Simulation summary

YPt2Ge (P63/mmc, hexagonal), neutral Pt vacancy defect, supercell of 32 atoms by r²SCAN -> density of states within about 0.4 eV of the Fermi level 0.396 states/eV per atom